DFT results

ordered Sn0.25Si0.75O2 (C2), neutral O-site vacancy (site 3 of 4), 24-atom host supercell | PBE0@PBE | computed maximum gap around the Fermi energy: 5.244 eV | computed HOMO-LUMO gap: 5.244 eV